According to PBEsol, a single Ir adatom at a close-packed step of Mo(110) has a step-foot site energy referenced to the terrace of -0.419 eV. According to r²SCAN+rVV10, a single Cu adatom at an Bi-substituted A-type step of Cu(111), with every second edge atom replaced by Bi (remark: the adatom is metastable, as it's lower once it enters or rearranges the surface; the added element's arrangement is assumed) has a step-foot site energy referenced to the terrace of -0.496 eV. At the r²SCAN+rVV10 level, a single Rh adatom at a B-type step on Rh(111) with 50% Ti in the edge row, at every other site (remark: the adatom is metastable, as it's lower once it enters or rearranges the surface; the slab's magnetism may be an artefact; the added element's arrangement is assumed) shows a step-foot site energy referenced to the terrace of -1.038 eV. At the PBEsol level, a single Ru adatom at a type-A step edge (square microfacet) of Ir(111) (remark: functionals disagree on its spin) shows a step-foot site energy referenced to the terrace of -1.579 eV. According to PBEsol, a single Ru adatom at the triangular-microfacet B-type step edge of Ru(0001), W-substituted at every third edge site (remark: the added element's arrangement is assumed) has a step-foot site energy referenced to the terrace of -0.771 eV. At the r²SCAN+rVV10 level, a single Al adatom at an A step (with a square microfacet), with Ge in every second site of its edge, of Al(111) (remark: the adatom is metastable, as it's lower once it enters or rearranges the surface; the added element's arrangement is assumed) shows a step-foot site energy referenced to the terrace of -0.610 eV.